Simulation summary

1. Cu2Ni7O12 [C2/m]: r2SCAN+U incompressibility 158 GPa
2. CuMn3F8 [C2/m, monoclinic]: r2SCAN+U incompressibility 62 GPa
3. potassium metatitanate [Cmcm, orthorhombic]: r2SCAN+rVV10 incompressibility 65 GPa
4. KNa2CdBiO [Cmcm, orthorhombic]: r2SCAN+rVV10 incompressibility 27 GPa